First-principles data

LDA run on Zr4Se2TeS5 (Cm) (remark: doubtful: the gap is so narrow that the bands may be crossed or inverted) finished: computed band-gap energy = 0.09 eV
TASK run on ZnNiO2 (Pmmm) finished: net magnetization = 0.00 μB per atom
r2SCAN run on Nb2Se3 (P21/m), +3.6% biaxial strain in the (100) plane finished: maximum distance from Se to its first-shell neighbors = 3.150 angstrom, lattice strain perpendicular to the (100) planes = -2.045 %
WC run on V2B (I4/mcm), at 10 GPa finished: DOS within ~0.2 eV of EF = 0.601 states/eV per atom
PBEsol run on PtCoSr3O6 (R-3c) finished: net magnetization = 0.27 μB per atom
rVV10 run on C5FeS5 (C2/c), at 6 GPa finished: minimum optical phonon frequency ω_min at the Γ point (imaginary modes negative) = 26.73 cm^-1
HSE06+D3 run on Kr (R-3m) finished: computed minimum direct band gap = 8.647 eV, median energy of optical excitations = 14.32 eV, energy relative to hcp = -0.09 meV atom⁻¹ [experiment: Kr (solid, Fm-3m): band gap = 11.7 eV (from Wannier series limit, n=2 and 3 lines, optical exciton series)]
PBEsol run on Zn3Au2Ni3 (P-4m2), +1.5% uniaxial strain along [001] finished: volume = 13.1 A^3/atom